First-principles data

* reduced-density amorphous InGaZnO$_{4}$ (ρ = 5.53 g cm⁻³), Zn atom (bonded to 4 O; to 5 O without the defect; 2.38 Å from the defect) at an O vacancy holding one H (charge -1; as H on metal; the missing O was bonded to 1 In, 1 Ga and 2 Zn; nearest metals Zn at 1.9 Å, Ga at 1.9 Å, In at 2.3 Å, Zn at 2.4 Å and Ga at 3.5 Å): HSE06 on r2SCAN geometries (remark: such values missed their lab check; a learned potential made the glass; it may ionize in a larger cell; metals trap two of the electrons, and in HSE06 such forms are almost never as stable as charge +1) zinc-67 quadrupolar coupling C_Q -16.1 MHz